DFT results

With DFT-HSE06, we obtain for tetragonal Na3SbS4 (space group P-421c) a voltage window width ΔV (vs. Na) of 0.20 V.